Simulation summary

ordered BeHg$_{0.125}$Cd$_{0.875}$Si$_2$As$_4$(211) slab (I-4) | r2SCAN | surface energy: 0.76 J/m2
LaIr$_2$Si$_2$(103) slab (I4/mmm) | r2SCAN | surface energy: 1.56 J/m2
Ta$_4$GaB(210) slab (P4/mcc) | r2SCAN | surface energy: 3.08 J/m2
L12 Cu$_3$Au(221) slab (Pm-3m) | r2SCAN | surface energy: 1.48 J/m2
Ba2Rh2Pb (Immm), (001) surface | r2SCAN | surface energy: 0.48 J/m2
Mn2Fe5Al (R-3m), (01-12) surface | r2SCAN | surface energy: 2.07 J/m2
TiTa$_2$N(210) slab (P4/nmm) | r2SCAN | surface energy: 2.34 J/m2
V$_4$Ni$_5$(301) slab (I4/mmm), no spin | r2SCAN | surface energy: 2.49 J/m2